First-principles data

[PBEsol] BaClBr (R-3m): lowest zone-centre optic mode frequency (negative when imaginary) = 46.18 cm⁻¹
[HSE06] AlB5Sb5As (Pm): electron band mass = 0.33 mₑ
[rev-vdW-DF2] 3R-indium monoselenide, at 3 GPa (remark: without LO-TO splitting): highest phonon wavenumber at q = 0 (without LO–TO splitting) = 231 cm⁻¹; vs measured: InSe (γ (3R), R3m) at ambient pressure: highest zone-centre phonon = 225 cm⁻¹ (single crystal, A1 nonpolar mode, Raman scattering)
[TM] trigonal Pb2SnSSe2 (No. 164): average volume per atom = 27.2 Å³ per atom